Simulation summary

crystal & case & method & remark & k∥-conserving fraction of electron reflection & interband reflection fraction for electrons \\
\hline
fcc Rh(100) with 7.8 nm⁻² of O, randomly deposited and then annealed & mean value from 2 model surfaces, 116 Å² per periodic surface cell & r2SCAN & not checked against measurements & 0.20 & 0.52 \\
body-centered cubic Mo(211) with one adsorbed F atom in each surface cell & slab cell with in-plane area A = 146 Å^2 & r2SCAN & not checked against measurements & 0.86 & 0.21 \\